Simulation summary

compound, symmetry, functional, D(EF) [per eV per atom]
Tb₂FeSi₂, C2/m, r2SCAN meta-GGA, 0.45